First-principles data

## TiTaWAl (space group P4mm)
PET-OMAD-S (machine-learned potential) results
volume: 16.2 Å3/atom

## BeHgTe3Zn (space group Imm2, orthorhombic), (010) facet, 8.5 Å slab
PET-OMat-S+D3(BJ) (machine-learned potential) results
surface energy σ: 0.40 J m⁻²

## K2O4PTl (space group Imm2, orthorhombic), (100) facet, 8.5 Å slab
r²SCAN+D4 results
computed Eg^dir: 2.709 eV

## BaNbAs (space group P4/nmm), neutral Ba vacancy, 24-atom cell, from the pure elements
MS-PBEl results
remark: doubtful: it includes the strain energy of another functional's geometry
formation energy E_f: 1.94 eV